Task: estimate the MACE-MPA-0 (machine-learned potential) result for ordered HgS0.6Se0.2Te0.2 [R3m, rhombohedral].
Answer: minimum optical phonon frequency ω_min at the Γ point (imaginary modes negative) 18.25 1/cm

Task: estimate the PBEsol result for ordered In0.2Al0.8Sb [R3m, rhombohedral].
Answer: E_f -0.10 eV per atom

Q: What does GFN1-xTB (tight binding) give for niobium monosulfide (NbS) [P63/mmc, hexagonal] (started as wurtzite)?
A: The density of states N(E) averaged over approximately E_F ± 0.2 eV is 3.599 states/eV per atom and the Fermi-surface average of v_F is 0.886 10⁵ m/s.

Task: estimate the r2SCAN result for Ga1 Zr5 [P4/mmm, tetragonal] (remark: without LO-TO splitting).
Answer: highest optical phonon frequency at Γ 201 1/cm

Task: estimate the PET-OMat-S (machine-learned potential) result for Cu1 Ru1 Ti4 [P4/mmm, tetragonal].
Answer: E_f -0.30 eV per atom

Task: estimate the PBEsol result for Cu2 Ge1 Ni3 [Cmmm, orthorhombic].
Answer: minimum optical phonon frequency ω_min at the Γ point (imaginary modes negative) 135.1 1/cm

Task: estimate the r2SCAN result for Al1 Cd1 Ir2 [Cmmm, orthorhombic].
Answer: V/N 15.0 Å3/atom

Task: estimate the PET-OMAD-S (machine-learned potential) result for Zr3B4 [Immm].
Answer: V/N 11.8 Å3/atom

Task: estimate the HISS result for V3 W5 [Im-3m, cubic] (on the lattice of Nb3W5).
Answer: theoretical energy band gap 0.00 eV

Q: What does HSE06 give for PbCdSTe [R3m]?
A: The E_f is -0.47 eV per atom.

Q: What does PET-MAD-S 1.6 (machine-learned potential) give for BaRaTe6 [P-4]?
A: The E_f is -1.05 eV per atom.

Q: What does HLE16 give for ordered AlP0.4As0.6 [R3m, rhombohedral]?
A: The average electron effective mass is 0.43 mₑ.

Q: What does HSE06 give for zirconium monotelluride (ZrTe) [P-6m2, hexagonal] (+2.4% biaxial strain in the (10-10) plane, other dimensions held)?
A: The minimum optical phonon frequency ω_min at the Γ point (imaginary modes negative) is 180.8 1/cm.

Q: What does TASK give for Ga1 K1 Se2 [I-42d, tetragonal]?
A: The theoretical energy band gap is 3.29 eV.

Q: What does rVV10 give for As1 Mn1 O1 Sc1 [P4/nmm, tetragonal]?
A: The theoretical energy band gap is 0.00 eV.

Q: What does r2SCAN+D3(BJ) give for Au1 Cl6 Zr1 [P-1, triclinic] (-3% biaxial strain in the (010) plane)?
A: The theoretical energy band gap is 0.00 eV.